Calculated properties

* Ge3Bi2Te6 (Cm, monoclinic), I substitutional on Te (ITe) (site 4 of 6), sublattice concentration 1/18: r2SCAN+rVV10 a 7.293 Å, b lattice parameter 4.213 Å, c 22.06 Å, ⟨d⟩ from the doped site to its 6 NNs 3.413 Å, change in average atomic volume 0.342 %
* GaInRb2As2O (Cm, monoclinic): r2SCAN GH 20.40 GPa, Young's modulus (Voigt–Reuss–Hill average) 50.26 GPa, Rb2In2As2O–Rb2Ga2As2O mixing energy (C2/m endmembers as reference) 9.293 meV per atom, Hill-averaged Poisson ratio 0.232, vL (polycrystal) 3.518 km/s, speed of sound (shear waves, polycrystal) 2.079 km/s
* Ni4Pt4Fe (I4/mmm, tetragonal): HSE06 DOS near EF (about ±0.2 eV) 0.334 states/eV per atom, spin polarization around the Fermi energy -42.90 %, maximum atom-resolved spin moment 3.643 μB
* Au6SrSi (R-3m, rhombohedral): r2SCAN+rVV10 calculated band gap Eg 0.00 eV
* InGaZnO4 (R3m), (11-20) surface, 8.3 Å film: PBEsol electron affinity 4.75 eV
* Zn4Cu3Pt (Pmma, orthorhombic), neutral vacant Zn site (VZn) (site 1 of 2), 32-atom host supercell: HISS DOS near EF (about ±0.4 eV) 0.230 states/eV per atom
* Hf2GeN (P6_3/mmc, hexagonal), O substitutional on N (ON), sublattice concentration 1/8: AM05 DOS near EF (about ±0.4 eV) 0.412 states/eV per atom
* Bi2HgSn2 (P-1, triclinic), (100)-oriented surface, 8.8 Å thick: LDA surface energy per unit area 0.67 J m⁻²